Calculated properties

| formula | symmetry | functional | remark | result |
|---|---|---|---|---|
| MnBi$_2$S$_4$ | R$\bar{3}$m | DFT-LDA | - | hole mass (harmonic mean over directions) 0.443 m_e; largest spin moment on one atom 4.656 μB |
| KLaTi$_2$O$_6$ | Fm$\bar{3}$m | PW91 | doubtful | hole mass (harmonic mean over directions) 1.320 m_e |
| InGaAlAs$_3$ | Pm | revPBE+D3(BJ) | - | hole mass (harmonic mean over directions) 0.097 m_e |
| PbSbAsO$_6$ | P$\bar{3}$1c | DFT (r2SCAN) | - | hole mass (harmonic mean over directions) 0.649 m_e |
| ordered Cs$_{0.5}$Rb$_{0.5}$TlBi$_2$O$_4$ | C2 | DFT-LDA | doubtful: it relaxed to a cell whose proportions differ from the given one's by over 8% | hole mass (harmonic mean over directions) 1.183 m_e; energy of mixing from RbTlBi2O4 and CsTlBi2O4 in the C2 structure 1.936 meV/atom |
| SnTiO$_4$ | P312 | DFT (PBEsol) | doubtful | hole mass (harmonic mean over directions) 4.099 m_e |
| ordered Ge$_{1.5}$SnSi$_{0.5}$N$_4$ | Pm | PW91 | doubtful | hole mass (harmonic mean over directions) 2.979 m_e |
| BVS$_4$ | I$\bar{4}$ | DFT (r2SCAN) | doubtful | hole mass (harmonic mean over directions) 1.265 m_e |